DFT results

compound  system  functional  remark  Arrhenius parameter E_a of molecular desorption at 250 °C [eV]  log10 of the rate constant for non-dissociative desorption in s⁻¹ at 150 °C  log10 of the rate constant for non-dissociative desorption in s⁻¹ at 250 °C  log10 of the rate constant for non-dissociative desorption in s⁻¹ at 350 °C
a-SiO2 with a surface OH coverage of 4.1 per nm²  bis(ethylcyclopentadienyl)ruthenium adsorbed on a full inhibitor layer of pivalic acid (bound by tBuCOOH + OH* → C5H9O2* + H2O; 2.8 per nm²), less one molecule per cell,, A = 1.45 nm² per cell  transition-state theory on rev-vdW-DF2//r2SCAN+rVV10  not checked against measurements; one patch of a glass that a learned potential made; the slab has a lower form; with estimated vibrations  0.78  8.9  10.7  11.9